Simulation summary

4H-SiC, P-Mg pair (P(C)–Mg(Si)), 4H polytype, +1 charge state, spin-1, both on k sites (C and Si), roughly Cs symmetry / HSE06 (remark: such values missed their lab check; not corrected for spin contamination) / spin-spin dipolar zero-field splitting parameter D -2152 MHz / absolute value of the rhombic ZFS parameter E (spin-spin part) 596 MHz
wurtzite-phase Al0.75Y0.25N(0001) layer between two molybdenum (110) contacts held at the same potential, 8 cation planes thick, ordered alloy with zigzag chains of the rarer cation, bcc Mo strained to fit the film, single domain, at the interface that the polarization points away from / r2SCAN+rVV10 (remark: not checked against measurements; the electrode is strained by up to 5.1%; an interface reacted) / area-normalised count of contacts from film yttrium to electrode molybdenum 12.1 per nm² / shortest Y(film)–Mo(electrode) distance 2.95 angstrom / average Y(film)–Mo(electrode) contact distance 3.43 angstrom